Computed values

A Rh interstitial defect (Rh_{i}) in m-hafnia (net spin 1 μB at charge +4 and 0 μB at charge +3) was studied in HISS (remark: an unsure charge correction), where its generalized coordinate change ΔQ, charge states +4/+3 equals 1.82 amu^½ Å and its largest atomic displacement between the +4 and +3 charge states equals 0.07 angstrom.
An Y substitutional on Si (Y_{Si}) in β-silicon nitride [P63/m, no. 176] (net spin 1 μB at charge -2 and 0 μB at charge -3, in a metastable form at charge -2) was studied in HISS (remark: one charge is never the lowest (negative U)), where its generalized coordinate change ΔQ, charge states -2/-3 equals 4.04 amu^½ Å and its largest atomic displacement between the -2 and -3 charge states equals 0.56 angstrom.
B on Ga's site next to a vacancy of Ga in wurtzite GaN [P63mc] (net spin 1 μB at charge -2 and 0 μB at charge -3) was studied in HISS, where its generalized coordinate change ΔQ, charge states -2/-3 equals 1.61 amu^½ Å and its largest atomic displacement between the -2 and -3 charge states equals 0.12 angstrom.
A Br substitutional on O (Br_{O}) in alpha-quartz silica [P3221, no. 154] (net spin 0 μB at charge +1 and 1 μB at charge 0) was studied in DD-r2SCAN, where its generalized coordinate change ΔQ, charge states +1/0 equals 5.15 amu^½ Å and its largest atomic displacement between the +1 and 0 charge states equals 0.87 angstrom.
A W substitutional on Ga (W_{Ga}) in monoclinic gallium(III) oxide (on the Ga site with 6 O neighbours at a mean 2.00 Å, net spin 0 μB at charge +3 and 1 μB at charge +2) was studied in HISS, where its generalized coordinate change ΔQ, charge states +3/+2 equals 2.37 amu^½ Å and its largest atomic displacement between the +3 and +2 charge states equals 0.14 angstrom.
A H–Sn defect pair (H_{i}–Sn_{Si}) in diamond cubic silicon (net spin 0 μB at charge +1 and 1 μB at charge 0, in a metastable form at charge 0) was studied in DD-r2SCAN (remark: one charge is never the lowest (negative U)), where its generalized coordinate change ΔQ, charge states +1/0 equals 2.02 amu^½ Å and its largest atomic displacement between the +1 and 0 charge states equals 0.40 angstrom.
Within DD-r2SCAN, a H–vacancy defect pair (H_{i}–V_{Ge}) in diamond-cubic germanium (net spin 0 μB at charge -1 and 1 μB at charge -2) (remark: the spin is unsure; depends on the cell's size) is found to have a generalized coordinate change ΔQ, charge states -1/-2 of 1.38 amu^½ Å and a largest atomic displacement between the -1 and -2 charge states of 0.06 angstrom.
Within DFT-HSE06, an O vacancy near the interface of HfO2/SiO2 on the (001) surface of Si (0.5 Å into the amorphous SiO2 from interface 2, the first interface of SiO2 with HfO2, at a site bonded to 2 Hf + 1 Si) (remark: one site in one model; the defect moves or rebonds away from this site; this method missed its lab check; includes rebonding) is found to have an offset ΔQ of the potential energy minima in the configuration coordinate diagram, +2/0 of 12.6 amu^½ Å.
A vacancy–Cl defect pair (V_{C}–Cl_{C}) in 4H-silicon carbide (on the hexagonal site of C and the hexagonal site of C, net spin 1 μB at charge 0 and 0 μB at charge -1) was studied in DFT-HSE06, where its generalized coordinate change ΔQ, charge states 0/-1 equals 1.02 amu^½ Å and its largest atomic displacement between the 0 and -1 charge states equals 0.14 angstrom.
A Co interstitial defect (Co_{i}) in α-aluminum oxide (net spin 2 μB at charge +3 and 3 μB at charge +2, in a metastable form at charge +3) was studied in HISS (remark: a lower electronic state was found), where its generalized coordinate change ΔQ, charge states +3/+2 equals 1.31 amu^½ Å and its largest atomic displacement between the +3 and +2 charge states equals 0.13 angstrom.